DFT results

With hybrid DFT (HSE06), we obtain for substitutional Mn on the Si site (Mn_Si) in β-Si3N4 (charge 0, spin 3/2, about Cs symmetry, nucleus: N with 2 Si at 1.69 to 1.72 Å and 1 Mn at 1.85 Å, 1.85 Å from the atom with the most spin, mean of 2 alike) a spin-up minus spin-down p occupation in the atom's PAW sphere of 0.019 electrons. Calculations on a Ge–As defect pair (Ge_Si–As_Si) in quartz (SiO2) [P3221] (charge 0, spin 1/2, about C1 symmetry, nucleus: O with 1 Ge at 1.75 Å and 1 As at 1.86 Å, 1.86 Å from the atom with the most spin) with hybrid DFT (HSE06) (remark: this charge is never the stable one) yield a spin-up minus spin-down p occupation in the atom's PAW sphere of 0.250 electrons. With hybrid DFT (HSE06), we obtain for a H–Zn defect pair (H_i–Zn_In) in bixbyite In2O3 (charge +1, spin 1/2, on the In site with 6 O at a mean 2.19 Å, about C1 symmetry, nucleus: O with 3 In at 2.16 to 2.27 Å, with the most spin) a spin-up minus spin-down p occupation in the atom's PAW sphere of 0.660 electrons. Calculations on a Co interstitial (Co_i) in monoclinic HfO2 (charge 0, spin 1/2, about C1 symmetry, nucleus: O with 1 Co at 2.01 Å and 3 Hf at 2.12 to 2.16 Å, 2.01 Å from the atom with the most spin) with hybrid DFT (HSE06) yield a spin-up minus spin-down p occupation in the atom's PAW sphere of 0.015 electrons. With hybrid DFT (HSE06), we obtain for Cu on Hf's site in HfZrO4 [Pc] (polar orthorhombic phase, Hf and Zr in alternate (001) planes, charge 0, spin 3/2, about C1 symmetry, nucleus: O with 1 Cu at 2.01 Å, 1 Hf at 2.04 Å and 1 Zr at 2.16 Å, 2.01 Å from the atom with the most spin) (remark: a lower, rearranged state exists) a spin-up minus spin-down p occupation in the atom's PAW sphere of 0.175 electrons. Calculations on a vacancy of O in α-Al2O3 [R-3c] (charge +1, spin 1/2, about C2 symmetry, nucleus: O with 4 Al at 1.84 to 2.01 Å, 1.95 Å from the atom with the most spin, mean of 2 alike) with hybrid DFT (HSE06) yield a spin-up minus spin-down p occupation in the atom's PAW sphere of 0.019 electrons.